| Crystal | Symmetry | Case | Functional | Result |
|---|---|---|---|---|
| GdZr3N4 | Pm-3m | - | r²SCAN | ΔH_f -1.84 eV per atom |
| orthorhombic CdIn₃GeN₅ | C222₁, No. 20 | - | r²SCAN | cell volume per atom 14.6 A^3/atom |
| cubic Y₃NiAl₃TiO₁₂ | Ia3̄, No. 206 | - | HSE06 | calculated E_g (direct) 4.09 eV |
| rhombohedral BaNbF₆ | R3̄m, No. 166 | - | HSE06 | calculated bandgap energy 2.27 eV |
| monoclinic TbScFe₂Si₄ | P2₁/m, No. 11 | - | r²SCAN | ΔH_f -0.59 eV per atom |
| rhombohedral Sc₂VRe₃(0001) slab | R3̄m, No. 166 | - | r²SCAN | specific surface energy 2.43 J/m2 |
| BaCa3Te4O16 | P2 | - | r²SCAN | ΔH_f -1.94 eV per atom |
| NiAlCrO4 | Imma | - | r²SCAN+U | bulk modulus 221 GPa |
| monoclinic CuAu₅In(102) slab | P2₁/m, No. 11 | - | r²SCAN | specific surface energy 0.81 J/m2 |
| rhombohedral YScSeS(011̄2) slab | R3m, No. 160 | - | RPBE | RPBE-calculated nitrogen adsorption energy ΔE_N* -1.07 eV |
| orthorhombic TiMoN₂ | Pmm2, No. 25 | - | OFR2 | mass per unit volume 7.35 g/cm^3; N(E_F) 0.04 per eV per atom |
| orthorhombic Sc₂₄PoTe₁₂S₂₃ | Pmm2, No. 25 | - | HSEsol | net magnetic moment μ 0.00 μB per atom |
| orthorhombic Hf₂Ni₃Si₅ | Ibam, No. 72 | - | r²SCAN | mass per unit volume 8.24 g/cm^3; ΔE vs. competing phases 81 meV/atom; atomisation energy per atom 5.60 eV per atom; N(E_F) 0.17 per eV per atom |
| monoclinic Ba₂Ti₁₃O₂₂ | Cc, No. 9 | - | r²SCAN+U | ΔH_f -3.22 eV per atom |
| Ac2TeS2 | P63/mmc | - | HSE06 | calculated E_g (direct) 3.33 eV; calculated band gap with SOC 2.90 eV |
| triclinic Sb₁₆S₃F₄₂ | P1, No. 1 | - | r²SCAN+rVV10 | mass per unit volume 4.65 g/cm^3; ΔE vs. competing phases 27 meV/atom; atomisation energy per atom 3.76 eV per atom |
| CdAl4P4Se | R3m | - | r²SCAN | net magnetic moment μ 0.00 μB per atom |
| CaMoO3 | Pnma | - | r²SCAN | highest magnetic moment on any atom 0.86 μB; magnetic polarization J 0.00 T; magnitude of the spin polarisation of the Fermi-level density of states 0.00 %; energetic preference for ferromagnetism over the lowest-lying alternative ordering -90 meV per magnetic atom |
| orthorhombic CsTaS₃ | Cmc2₁, No. 36 | - | HSE06 | calculated E_g (direct) 1.13 eV |
| Si6B15N14 | P-3 | - | r²SCAN | ΔH_f -1.01 eV per atom |
| tetragonal PbMo₂O₈ | I4̄, No. 82 | - | r²SCAN+U | bulk modulus 78 GPa |
| hexagonal Co₃Ga(101̄0) slab | P6₃/mmc, No. 194 | - | RPBE | RPBE-calculated nitrogen adsorption energy ΔE_N* 0.03 eV |
| orthorhombic CdTeO₄ | Pbcn, No. 60 | neutral O vacancy, under oxygen-rich conditions | r²SCAN | energy of formation 1.77 eV |
| cubic NiGaAl | F4̄3m, No. 216 | - | r²SCAN | ΔH_f -0.40 eV per atom |
| ZnPd(BO3)2 | P21/c | - | HSE06 | calculated bandgap energy 2.21 eV |
| monoclinic Cr₂Mo₃O₁₂ | C2/c, No. 15 | - | r²SCAN+U | highest magnetic moment on any atom 2.36 μB; magnetic polarization J 0.00 T; energetic preference for ferromagnetism over the lowest-lying alternative ordering -9 meV per magnetic atom |
| WMn4Ni8Hg8 | P4/m | - | r²SCAN | bulk modulus 58 GPa |
| orthorhombic CaPdO₃ | Pnma, No. 62 | - | the study of doping limits (r²SCAN, against HSE06's band edges) | lowest Fermi level attainable by p-type doping, referenced to the VBM 0.52 eV; n-type doping limit (E_CBM − E_F) -0.83 eV |
| tetragonal TaVC₂(100) slab | I4₁/amd, No. 141 | - | r²SCAN | specific surface energy 1.56 J/m2 |
| tetragonal VGaAl₂ | I4̄m2, No. 119 | - | r²SCAN+rVV10 | shear modulus 109 GPa; modulus of elasticity in tension 258 GPa |
| monoclinic LiBa₃LuSi₂N₆ | Cc, No. 9 | - | r²SCANh | cell volume per atom 16.6 A^3/atom |
| tetragonal AgCu₄ZnO₈ | I4̄m2, No. 119 | - | r²SCAN | cell volume per atom 10.6 A^3/atom |